{"compound": "monoclinic In1 O6 Ta1 Ti1", "space_group": "Pc, No. 7", "system": "temperature: 300, bands: hse06, carriers: holes, doping: 19", "method": "AMSET (r²SCAN's bands fitted to HSE06's, with spin-orbit coupling)", "mobility of holes at 300 K by AMSET [cm²/(V s)]": 7, "mobility of holes at 300 K by AMSET along the second-best axis [cm²/(V s)]": 9, "share of polar phonons in the pure crystal's scattering of holes at 300 K [%]": 97, "rate at which polar phonons scatter holes in the pure crystal at 300 K [per ps]": 104.1, "mobility with 10¹⁹ holes per cm³ at 300 K by AMSET [cm²/(V s)]": 9, "conductivity with 10¹⁹ holes per cm³ at 300 K by AMSET [S/cm]": 15}
{"compound": "tetragonal Ba4 Hf3 O12 Po1", "space_group": "I4/m, No. 87", "system": "temperature: 300, carriers: holes, doping: 19", "method": "AMSET in r²SCAN with spin-orbit coupling", "mobility of holes at 300 K by AMSET [cm²/(V s)]": 40, "Seebeck coefficient with 10¹⁹ holes per cm³ at 300 K by AMSET [μV/K]": 312, "peak power factor with holes at 300 K by AMSET [μW/(cm K²)]": 20.7}
{"compound": "monoclinic Be4 S5 Zn1", "space_group": "Cm, No. 8", "system": "temperature: 300, bands: hse06, carriers: holes, doping: 19", "method": "AMSET (r²SCAN's bands fitted to HSE06's, with spin-orbit coupling)", "mobility of holes at 300 K by AMSET [cm²/(V s)]": 108, "mobility of holes at 300 K by AMSET along the second-best axis [cm²/(V s)]": 63, "share of polar phonons in the pure crystal's scattering of holes at 300 K [%]": 84, "rate at which polar phonons scatter holes in the pure crystal at 300 K [per ps]": 21.2, "mobility with 10¹⁹ holes per cm³ at 300 K by AMSET [cm²/(V s)]": 42, "conductivity with 10¹⁹ holes per cm³ at 300 K by AMSET [S/cm]": 67}
{"compound": "Mg3P2", "space_group": "P-3m1", "system": "temperature: 300, carriers: holes, doping: 19", "method": "AMSET in r²SCAN", "mobility of holes at 300 K by AMSET [cm²/(V s)]": 64, "Seebeck coefficient with 10¹⁹ holes per cm³ at 300 K by AMSET [μV/K]": 222, "peak power factor with holes at 300 K by AMSET [μW/(cm K²)]": 8.6}